{"formula": "LuCo2BGe", "sg": "I4mm", "case": "on the lattice of LaCo2BGe", "xc": "GGA-PBEsol", "density of states within about 0.2 eV of the Fermi energy [states/eV per atom]": 0.556, "direction-averaged Drude plasma frequency [eV]": 3.860, "intraband plasma energy for polarisation parallel to the basal plane [eV]": 3.309, "ħω_p,c [eV]": 4.774, "directionally averaged resistivity–mean free path product [10⁻¹⁶ Ω m²]": 13.31, "ρλ perpendicular to the c-axis [10⁻¹⁶ Ω m²]": 18.31}
{"formula": "Heusler MnFe₂Si", "case": "-1.5% strain applied along the [001] axis", "xc": "r²SCAN", "density of states within about 0.2 eV of the Fermi energy [states/eV per atom]": 0.708, "average vF [10⁵ m/s]": 1.724, "degree of spin polarisation around EF [%]": 98.71, "max. atomic spin moment ms [Bohr magnetons]": 2.800, "strain energy per atom [meV per atom]": -2.485, "uniaxial stress (tension positive) [GPa]": 0.642}
{"formula": "Hf₂NiAl", "sg": "Pmm2", "xc": "optB86b-vdW", "density of states within about 0.2 eV of the Fermi energy [states/eV per atom]": 0.932, "average vF [10⁵ m/s]": 2.188}
{"formula": "B1 zirconium mononitride", "case": "uniaxial ε_[111] = +3%, ε⊥ = 0", "xc": "LDA", "density of states within about 0.2 eV of the Fermi energy [states/eV per atom]": 0.322, "average vF [10⁵ m/s]": 10.17, "strain energy per atom [meV per atom]": 14.34, "uniaxial stress (tension positive) [GPa]": 13.06}
{"formula": "Ag₂In", "sg": "Cmcm", "xc": "LDA", "density of states within about 0.2 eV of the Fermi energy [states/eV per atom]": 0.278}
{"formula": "Ga2AlPSb2", "sg": "P3m1", "case": "+1.5% uniaxial strain along [1-100]", "xc": "r²SCAN-L", "density of states within about 0.2 eV of the Fermi energy [states/eV per atom]": 0.036}
{"formula": "SrAgLiGe2", "sg": "I-4m2", "xc": "HSE", "density of states within about 0.2 eV of the Fermi energy [states/eV per atom]": 0.290}
{"formula": "tantalum phosphide (TaP)", "sg": "R3m", "xc": "WC", "density of states within about 0.2 eV of the Fermi energy [states/eV per atom]": 0.502, "average vF [10⁵ m/s]": 3.755}
{"formula": "Sn3CdO4", "sg": "Amm2", "xc": "rVV10", "density of states within about 0.2 eV of the Fermi energy [states/eV per atom]": 0.044}
{"formula": "HfMoWC2", "sg": "R3m", "case": "on the lattice of HfTiWC2", "xc": "GGA-PBEsol", "density of states within about 0.2 eV of the Fermi energy [states/eV per atom]": 0.674, "direction-averaged Drude plasma frequency [eV]": 4.809, "intraband plasma energy for polarisation parallel to the basal plane [eV]": 4.534, "ħω_p,c [eV]": 5.318, "directionally averaged resistivity–mean free path product [10⁻¹⁶ Ω m²]": 8.998, "ρλ perpendicular to the c-axis [10⁻¹⁶ Ω m²]": 9.807}
{"formula": "HfPdNi2Ge2", "sg": "P4mm", "case": "+2% biaxial strain in the (001) plane", "xc": "revTPSS", "density of states within about 0.2 eV of the Fermi energy [states/eV per atom]": 0.947}
{"formula": "HfNi₅", "sg": "Cmmm", "case": "+3% biaxial strain parallel to (100), zero out-of-plane strain", "xc": "r²SCAN", "remark": "doubtful: the average over energy may be far from the value at the Fermi level itself, and can even change the other way", "density of states within about 0.2 eV of the Fermi energy [states/eV per atom]": 1.083}
{"formula": "TaRu₃Al₂", "sg": "P4/mmm", "case": "lattice fixed to that of TaRu₃In₂", "xc": "HSE", "density of states within about 0.2 eV of the Fermi energy [states/eV per atom]": 0.259}
{"formula": "W₂Cu₃Zn", "sg": "P4/mmm", "xc": "MS2", "density of states within about 0.2 eV of the Fermi energy [states/eV per atom]": 0.473}
{"formula": "CuPtF₆", "sg": "R-3", "xc": "rVV10", "density of states within about 0.2 eV of the Fermi energy [states/eV per atom]": 0.677, "degree of spin polarisation around EF [%]": -99.98, "max. atomic spin moment ms [Bohr magnetons]": 0.684}
{"formula": "HfPdZn4", "sg": "P4/mmm", "xc": "r²SCAN", "density of states within about 0.2 eV of the Fermi energy [states/eV per atom]": 0.429, "direction-averaged Drude plasma frequency [eV]": 5.590, "intraband plasma energy for polarisation parallel to the basal plane [eV]": 6.144, "ħω_p,c [eV]": 4.271, "directionally averaged resistivity–mean free path product [10⁻¹⁶ Ω m²]": 10.72, "ρλ perpendicular to the c-axis [10⁻¹⁶ Ω m²]": 8.910}